- the reaction RuO4* → RuO3* + O* on Al-terminated RuAl(100) precovered with 22.3 Ru per nm², 1.07 nm² cell: harmonic transition-state theory on RPBE//rev-vdW-DF2 (remark: the program warned about an electronic state; it may split as it lands; the surface itself rearranges; the layer rearranges into a lower form than its reference; the layer is metastable; may be too fast, as any rise to the separated fragments isn't counted) log10 of the forward rate constant in s⁻¹ (200 °C) -2.2, log10 of the forward rate constant in s⁻¹ (300 °C) 0.6, log10 of the forward rate constant in s⁻¹ (400 °C) 2.5